According to HSE06, on the structure from r²SCAN+U, CaMn(CO3)2 (space group P-3, No. 147) has an optical dielectric constant of 2.63.